{"compound": "hexagonal FeInO3", "space_group": "P6_3mc", "method": "r2SCAN+U", "largest atomic magnetic moment [μ_B]": 3.82, "magnetic polarization J [T]": 0.00, "energetic preference for ferromagnetism over the lowest-lying alternative ordering [meV per magnetic atom]": -202}